First-principles data

## Fe3PtPd4Ni4 (space group Pmm2), +1.5% shear strain between [100] and [010]
AM05 results
magnetic moment: 1.13 Bohr magnetons per atom

## LiAgO (space group I4/mmm), started as I4/mmm
DFT-PBE results
theoretical VBM–CBM gap: 1.15 eV

## Cs2CoSe2 (space group Ibam), -0.8% biaxial strain in the (100) plane
DFT-PBEsol results
remark: not the ground state
unit cell dimension a: 7.391 Å
cell length b: 14.02 Å
lattice parameter c: 6.408 Å
calculated density: 4.830 g/cm3
mean NN distance: 2.842 Å
minimum first-shell distance around Co: 2.399 Å

## Sn2GeSiO8 (space group Pm)
MACE-MPA-0 (machine-learned potential) results
formation enthalpy: -1.96 eV/atom

## 8H-zinc sulfide, +2.4% biaxial strain in the (0001) plane, other dimensions held
DFT (r2SCAN) results
mh* (harmonic average over directions): 0.409 m0
strain-induced change in total energy: 12.44 meV atom⁻¹
⟨σ∥⟩ (tension positive): 4.142 GPa
experiment: unstrained ZnS (phase not stated): hole mass = 0.57 m_e (average weighted mass)

## Co5Ni2Cu (space group P3m1), on the lattice of Co5Ag2Cu
DFT-PBE results
theoretical VBM–CBM gap: 0.00 eV

## La2TiFeO6 (space group Amm2)
MACE-MPA-0 (machine-learned potential) results
remark: without LO-TO splitting
ω_max(Γ): 718 cm^-1

## Cs2ZrWCl6 (space group P-3m1)
optB88-vdW results
theoretical VBM–CBM gap: 0.33 eV

## copper dialuminide (CuAl2) (space group P-3m1), on the lattice of NiAl2
revPBE results
density of states within about 0.2 eV of the Fermi energy: 0.261 states/eV per atom
mean magnitude of the group velocity on the Fermi surface: 9.547 10⁵ m/s

## SnGeSi2O8 (space group Imm2)
DFT-PBEsol results
longest O bond length in the first coordination shell: 2.011 Å

## CdSeMoO6, sheet, +1.5% biaxial strain in its plane
PET-MAD-S 1.6 (machine-learned potential) results
strain-induced change in total energy: 2.689 meV atom⁻¹
mean in-plane stress (σxx + σyy)/2 (negative in compression): 1.887 N/m

## antimony trisulfide (Sb2S3), two-dimensional structure, on the lattice of Sb2Se3
DFT-PBE results
E_vac − E_CBM: 4.65 eV

## anatase TiO2 (space group I41/amd)
DFT (r2SCAN) results
unit cell dimension a: 3.786 Å
lattice parameter c: 9.591 Å
calculated density: 3.858 g/cm3
mean NN distance: 1.937 Å
minimum first-shell distance around O: 1.937 Å
longest O bond length in the first coordination shell: 1.989 Å
experiment: a = 3.776, c = 9.486 Å (anatase), density = 3.9 g/cm³ (anatase, specific gravity)

## InBNSb (space group P3m1)
revTPSS results
density of states within about 0.2 eV of the Fermi energy: 0.299 states/eV per atom

## RuNiSi2 (space group P21)
MACE-MPA-0 (machine-learned potential) results
volume per atom: 12.2 Å³/atom

## PtNiSi2 (space group P21)
DFT-PBEsol results
density of states within about 0.4 eV of the Fermi energy: 0.278 states/eV per atom